{"compound": "InBa", "space_group": "Pmma", "method": "r²SCAN", "permittivity at 633 nm (ε1)": 3.6, "permittivity at 633 nm (ε2)": 20}